Simulation summary

We ran B3LYP-D4/C-PCM with 12 explicit outer waters on the aqueous species Ti(C6H5O2)(OH)(H2O)4²⁺ (octahedral, singlet, ligand bound by 1 phenolic O, protonated at phenolic O; ligand, in any protonation state: catecholate) and found that its mean bond length from Ti to the ligand's phenolic O is 1.798 Å, its mean Ti–O(hydroxo) distance is 1.767 Å, its mean Ti–O(H2O) bond length is 2.114 Å, its number of hydrogen bonds donated to outer-sphere water molecules is 8 and its number of HOH···solute hydrogen bonds from the outer waters is 2.